Simulation summary

| formula | symmetry | case | theory | result |
|---|---|---|---|---|
| TiC | P-6m2 | - | HSE06 hybrid DFT | lowest optical phonon at the zone centre (negative if imaginary) -176.0 cm⁻¹ |
| MgZnPb2Br8 | C2/m, No. 12 | - | HSE06+D3(BJ) | calculated band gap 3.43 eV |
| Ba2Ag | I4/mmm | - | HSE06 hybrid DFT | elastic constant C13 7.01 GPa; elastic constant C33 27.03 GPa; elastic constant C44 8.84 GPa; Poisson's ratio (Hill average) 0.229; longitudinal speed of sound in a polycrystal 2.414 km/s; transverse speed of sound in a polycrystal 1.432 km/s |
| SnGeHfO6 | P312, No. 149 | - | revPBE0 | calculated band gap 4.26 eV |
| KAgF2 | P63/mmc, No. 194 | +3% isotropic strain within the (11-20) plane | DD-PBE0 | calculated band gap 5.91 eV |
| LaSc3S4 | Pm-3m, No. 221 | -0.75% isotropic strain within the (001) plane | MACE-MPA-0 (machine-learned potential) | energy relative to the unstrained cell 1.578 meV/atom; mean in-plane stress, positive in tension -1.700 GPa |
| Al3BN2P2 | P-4m2, No. 115 | +0.8% isotropic strain within the (001) plane | HSE06 hybrid DFT | strain normal to the (001) plane -0.853 % |
| famatinite-type Cu3AsSe4 | - | +1.6% [001] uniaxial strain | r2SCAN meta-GGA | density of states within about 0.2 eV of the Fermi level 0.267 states/eV per atom |